DFT results

formula & symmetry & case & functional & remark & result \\
\hline
ordered InAs0.75P0.25 & P-43m & F_i defect & r2SCAN & - & volume that one added F atom takes up 3.3 Å³; change of the cell's net moment with one F atom added 0.00 μB \\
Na4MnO4 & P-1 & - & r2SCAN+U & - & calculated band gap 1.0 eV \\
kesterite-type ZnCu2SiTe4 & - & - & the study of doping limits (r2SCAN+rVV10, against HSE06's band edges) & - & p-type doping limit above the valence-band top -0.11 eV; n-type doping limit below the conduction-band bottom 0.85 eV; higher doping limit 0.85 eV \\
indium telluride (InTe5) & Cm & He_i defect & r2SCAN+rVV10 & - & binding energy of one added He atom -0.74 eV; volume that one added He atom takes up 10.1 Å³; change of the cell's net moment with one He atom added 0.00 μB \\
palladium tin fluoride (PdSnF6) & R-3 & - & r2SCAN+rVV10 & - & net magnetic moment 0.0 μB per atom \\
intermetallic TiPd7Pb2 & I4/mmm & (001) face & r2SCAN & - & work function 4.1 eV \\
intermetallic Nd3Pd5Sn5 & C2/m & - & r2SCAN & 4f moments left out & net magnetic moment 0.0 μB per atom \\
titanium tin oxide (TiSn7O16) & Immm & - & HSE06 & - & calculated band gap 3.4 eV \\